{"compound": "amorphous form of InGaZnO4", "system": "Zn atom (neighbours O at 1.91, 1.96, 1.99 and 2.24 Å; nearest metal Ga at 2.90 Å), pristine, quenched model 2", "method": "LAK ΔSCF on r2SCAN geometries", "remark": "not checked against measurements; a learned potential made the glass", "Zn 2p binding energy relative to the average for zinc in the defect-free film [eV]": -0.10}
{"compound": "zincite (ZnO)", "system": "Pb(Zn) defect, charge +2, atom: Zn with 4 O at 1.93 to 2.07 Å, 3.3 Å from the defect", "method": "PBEsol ΔSCF on r2SCAN geometries", "remark": "such values missed their lab check, which had only other elements", "Zn 2p binding energy shift with respect to the pristine bulk [eV]": 0.90}